Calculated properties

Formula  Case  Functional  Remark  Result
SiH2(NHtBu)2 adsorbed on bare Ti(0001)  coverage 0.64 per nm², intact  r²SCAN+rVV10  the slab's magnetism is unchecked; the slab's magnetism is probably much exaggerated; at best metastable, as a reacted form is lower in r2SCAN+rVV10  shortest bond from adsorbate Si to surface Ti 2.52 angstrom; shortest bond from adsorbate N to surface Ti 2.38 angstrom; shortest bond from adsorbate H to surface Ti 1.93 angstrom; largest change in Si-H bond length on adsorption 0.150 angstrom; largest change in Si-N bond length on adsorption 0.114 angstrom; largest change in C-N bond length on adsorption 0.034 angstrom
amorphous oxide of In and Ga in the atomic ratio 1:5  O atom (bonded to 3 Ga; 2.93 Å from the defect) at an O vacancy holding one H (charge -1; as H on metal; the missing O was bonded to 1 In and 2 Ga; nearest metals Ga at 1.6 Å, Ga at 2.0 Å, In at 2.2 Å, Ga at 3.3 Å and Ga at 3.3 Å)  DFT-r2SCAN  such values missed their lab check; a learned potential made the glass; metals trap two of the electrons, and in HSE06 such forms are almost never as stable as charge +1  ¹⁷O quadrupole coupling constant (C_Q) 5.58 MHz; ηQ 0.16
pyridine adsorbed on GaN(10-10), with one F on each top Ga and one H on each top N  coverage 1.01 per nm², intact  r²SCAN+rVV10  not checked against measurements  Ead (negative values indicate attraction to the surface) -0.76 eV
HfO2 on SiO2/Si(001)  O atom (bonded to 1 Si at 1.61 Å and 2 Hf at 2.15 to 2.32 Å; 3.3 Å from the defect's centre; 0.4 Å into the amorphous HfO2 from the SiO2/HfO2 interface nearest the channel's lower face) at Si on Hf's site (charge 0; 1.9 Å into the amorphous HfO2 from the SiO2/HfO2 interface nearest the channel's lower face) in a stack  HSE06 ΔSCF  atoms' shifts narrowly missed their lab check; one small model of the interface; includes a wider rearrangement of the stack  defect-induced shift in the O 1s binding energy of the same atom -0.81 eV
clean Si0.25Ge0.75(001)-2×1  band of the symmetric As-H stretch of AsH2 bonded to Si (one mode per cell) at the reacting site after the step AsH3(g) → AsH2* + H* (at the two atoms of one dimer (bare Si and bare Si)), 2.5 nm² cell  r²SCAN+rVV10  not checked against measurements; the product may have lower forms  IR intensity per cell with the field normal to the surface 0.2 km/mol
4H-silicon carbide  phosphorus-fluorine pair (PC–FC), 4H polytype, charge +1, spin 1/2, on the quasi-cubic site of C and the quasi-cubic site of C, about C1 symmetry, nucleus: P with 4 Si at 2.16 to 2.24 Å, part of the defect, 3.54 Å from the atom with the most spin  PBEsol on HSE06 geometries  -  atomic spin population (Voronoi partitioning) 0.022 electrons
amorphous In-Ga oxide (In:Ga = 1:1)  In atom (bonded to 4 O; to 5 O without the defect; 2.30 Å from the defect) at an O vacancy (charge +2; the missing O was bonded to 2 In and 1 Ga; nearest metals In at 2.3 Å, In at 2.4 Å, Ga at 3.3 Å, In at 3.4 Å and In at 3.6 Å)  DFT-r2SCAN  such values missed their lab check, which had only other elements; a learned potential made the glass  quadrupole coupling constant C_Q of ¹¹⁵In 298 MHz; ηQ 0.25
Ni(iPr-DAD)2/Al(CH3)3 thermal ALD of Ni2Al3 on Al-terminated Ni2Al3(10-11)  doses: 10 Pa for 2 s then 100 Pa for 10 s, with 5 s purges, iPr-dad: 1,4-diisopropyl-1,4-diazabutadiene  a mean-field microkinetic model on rev-vdW-DF2 (worse than guessing on published processes)  this model missed its lab check; the precursor already loosens a ligand as it lands; the model has no sink for the precursor's carbon, so any that stays limits growth; saturation is unsure, as dense layers rebuild the surface; no growth of Ni2Al3, with solid C favoured; that may be false, as this functional puts deposition too far uphill  net areal density of Al atoms added per cycle at 300 °C 0.024 atoms/nm²; net areal density of Ni atoms added per cycle at 300 °C 0.00 atoms/nm²
the reaction H2O* → OH* + H* on Mo(110) precovered with 1.7 C6H6 per nm²  1.75 nm² cell  rev-vdW-DF2  this method missed its lab check on clean surfaces' barriers  activation energy from the adsorbed reactant 0.41 eV; activation energy of the reverse reaction from the separately adsorbed products 1.79 eV
rearranged form of bare monoclinic HfO2(001), then modified (O replaced by 2 Br: 0.9 per nm²)  recoil ejection of Hf from the surface, kick along the outward normal to the Hf atom, which has 5 Hf-O and 1 Hf-Br bonds to the surface and lies 1.92 Å below the highest atom, 1.06 nm² cell at 0 K  r²SCAN molecular dynamics  not checked against measurements; may be off, as the trajectory didn't conserve energy well  residual outward E_trans of escaped HfO2 (est., E_recoil = 14.96 eV) 0.34 eV
Si–O bond-breaking reaction between the F⁻ ion and Si(OH)3-OH under aqueous conditions  1 M etchant, 2 more waters treated explicitly, associative channel  r²SCAN-D4/SMD//B3LYP-D4  this method missed its lab check  ΔG of the reactant complex vs. separated reactants (25 °C) -11.6 kJ/mol; Gibbs free energy of the first transition state (Si-F bond formation) relative to the separated reactants at 25 °C 17.0 kJ/mol; Gibbs free energy of the intermediate (adduct) relative to the separated reactants at 25 °C 10.1 kJ/mol; ΔG_TS2 (Si-O breaking + H transfer, T = 25 °C, relative to the free reactants) 49.9 kJ/mol; Gibbs free energy of the product complex relative to the separated reactants at 25 °C 4.0 kJ/mol
otherwise H-covered Si(110)  band of the Si-H stretch of SiH3 bonded to Si (the lower in wavenumber of 2 such; 2 modes per cell) at the reacting site after the step SiH3CH3(g) → SiH3* + CH3* (at two bonded surface atoms (bare Si and bare Si)), 1.3 nm² cell  r²SCAN+rVV10  the product may have lower forms  lowest harmonic frequency in the band 2187 cm^-1; max. harmonic freq. in the band 2203 cm^-1; harmonic vibrational frequency for an electric field normal to the surface 2188 cm^-1; harmonic IR band position for light polarized parallel to the surface 2201 cm^-1